## RbMg4Sb3 [P4/mmm]
TASK results
mean electron effective mass: 0.40 m_e

## AlPbO<sub>3</sub> [P-31m]
LAK results
theoretical band gap: 0.76 eV

## GeSi<sub>5</sub> [Imm2], under an applied pressure of 6 GPa
PBEsol results
volume: 19.3 Å³/atom

## MgBiSbF12 [P1], +3% biaxial strain in the (001) plane
HSE06+D3(BJ) results
theoretical band gap: 5.26 eV

## SrCaAl [P4/nmm]
r²SCAN results
remark: without LO-TO splitting
highest zone-center phonon frequency: 206 cm-1

## Sr<sub>4</sub>YSc<sub>7</sub>O<sub>16</sub> [Pm], under an applied pressure of 8 GPa
LDA results
theoretical smallest direct gap: 3.331 eV

## Lu<sub>2</sub>TeS [R3m]
PET-MAD-S 1.6 (machine-learned potential) results
bulk modulus: 83 GPa

## WS<sub>2</sub>O [P6/mmm]
HSE12s+SOC results
theoretical band gap: 0.00 eV

## Cu<sub>7</sub>Ag [Fm-3m]
HSE06 results
bulk modulus: 122 GPa

## ZrNbC<sub>2</sub> [R-3m]
PBEsol results
phonon-limited resistivity at 300 K: 19.0 μΩ cm
observed: Zr0.5Nb0.5C (alloy, Fm-3m): resistivity = 68 μΩ cm (before irradiation)

## CdHgZnSe<sub>3</sub> [P3m1]
PET-MAD-S 1.6 (machine-learned potential) results
formation energy: -0.61 eV/atom

## Lu2ZrInO [P4/mmm], on the lattice of Y2ZrInO
mBEEF results
density of states within about 0.2 eV of the Fermi level: 0.673 states/eV per atom